| Compound | Space group | Functional | Layer thickness d (between outermost atomic centres) [Å] | Centre-to-centre layer separation in the crystal [Å] | Distance of closest approach between atoms of different layers [Å] |
|---|---|---|---|---|---|
| monoclinic PtTe2Se2 | C2/m, no. 12 | r²SCAN+rVV10 | 3.76 | 6.66 | 3.86 |
| monoclinic FrCoP | C2/m, no. 12 | r²SCAN+rVV10 | 6.16 | 11.45 | 5.20 |
| orthorhombic Pd2AuF11 | Ibam, no. 72 | r²SCAN+rVV10 | 4.29 | 5.21 | 2.55 |
| monoclinic WTe2 | P21/m, no. 11 | r²SCAN+rVV10 | 4.15 | 7.19 | 4.06 |